r2SCAN meta-GGA gives Zr2HfP2 (P4/mbm, No. 127) a DOS at the Fermi level of 0.26 per eV per atom.
r²SCAN+rVV10 predicts that Rb8Ru3O8 (C2/m) has a DOS at the Fermi level of 0.55 per eV per atom.
r2SCAN meta-GGA predicts that Sc2Ni3Ga5 (Cmc21) has a DOS at the Fermi level of 0.40 per eV per atom.
r2SCAN meta-GGA gives Mg3RhAu2 (P4/mmm) a DOS at the Fermi level of 0.28 per eV per atom.
r2SCAN meta-GGA predicts that Sn4AuPd15 (P4/mmm, No. 123) has a DOS at the Fermi level of 0.67 per eV per atom.
r2SCAN meta-GGA predicts that Ti4Zr3 (P63/m, No. 176) has a DOS at the Fermi level of 1.10 per eV per atom.
r²SCAN+U gives Mn3O2F6 (Pc, No. 7) a DOS at the Fermi level of 0.016 per eV per atom.
r2SCAN meta-GGA gives ZrFeZn2 (Cmcm) a DOS at the Fermi level of 0.67 per eV per atom.
r2SCAN meta-GGA gives Ga3In6Zn (P21/c, No. 14) a DOS at the Fermi level of 0.36 per eV per atom.
r2SCAN meta-GGA predicts that PdNi3Fe (P-1, No. 2) has a DOS at the Fermi level of 0.67 per eV per atom.
r²SCAN+rVV10 predicts that SnPd4Te5 (C2/m, No. 12) has a DOS at the Fermi level of 0.44 per eV per atom.
r2SCAN meta-GGA predicts that ZnNiCoV (P4mm, No. 99) has a DOS at the Fermi level of 0.67 per eV per atom.
r²SCAN+rVV10 predicts that BiAgCa2 (P4/mmm, No. 123) has a DOS at the Fermi level of 0.27 per eV per atom.
r2SCAN meta-GGA predicts that Ga2NiTm (Cmcm, No. 63) has a DOS at the Fermi level of 0.35 per eV per atom.
r2SCAN meta-GGA gives SnPdRhSc (F-43m, No. 216) a DOS at the Fermi level of 0.58 per eV per atom.
r2SCAN meta-GGA gives In2PdTi (P4/mmm, No. 123) a DOS at the Fermi level of 0.41 per eV per atom.
r²SCAN+rVV10 predicts that Sr4P3 (I-43d, No. 220) has a DOS at the Fermi level of 0.93 per eV per atom.
r2SCAN meta-GGA predicts that Co3Zr2Si (P63/mmc, No. 194) has a DOS at the Fermi level of 0.75 per eV per atom.
r²SCAN+rVV10 predicts that RhSrSb2 (Cmcm, No. 63) has a DOS at the Fermi level of 0.50 per eV per atom.
r2SCAN meta-GGA gives Sc3Ni4Zn4 (Immm) a DOS at the Fermi level of 0.50 per eV per atom.
r2SCAN meta-GGA predicts that Ni21Ce2B6 (Fm-3m, No. 225) has a DOS at the Fermi level of 0.75 per eV per atom.
r2SCAN meta-GGA predicts that AlScY (P-62m, No. 189) has a DOS at the Fermi level of 0.75 per eV per atom.
r2SCAN meta-GGA gives AuPtNbTa (P4mm, No. 99) a DOS at the Fermi level of 1.03 per eV per atom.
r²SCAN+rVV10 gives Bi4Ca10O3 (I4/mmm, No. 139) a DOS at the Fermi level of 0.38 per eV per atom.
r2SCAN meta-GGA gives Tb4HfAl15 (R-3m) a DOS at the Fermi level of 0.26 per eV per atom.
r2SCAN meta-GGA gives In4Ag4Ba3 (Immm, No. 71) a DOS at the Fermi level of 0.71 per eV per atom.
r2SCAN meta-GGA gives Ga3Pd4Mg2 (C2/m, No. 12) a DOS at the Fermi level of 0.33 per eV per atom.
r2SCAN meta-GGA gives YCuAu (Cmcm) a DOS at the Fermi level of 0.44 per eV per atom.
r2SCAN meta-GGA predicts that Sc2MgAl (P4/mmm) has a DOS at the Fermi level of 0.68 per eV per atom.
r2SCAN meta-GGA gives PdCoSc2 (Fm-3m, No. 225) a DOS at the Fermi level of 0.46 per eV per atom.
r2SCAN meta-GGA predicts that Ir3MnCa2 (R-3m, No. 166) has a DOS at the Fermi level of 0.75 per eV per atom.
r2SCAN meta-GGA predicts that InZrRu2 (Fm-3m, No. 225) has a DOS at the Fermi level of 0.98 per eV per atom.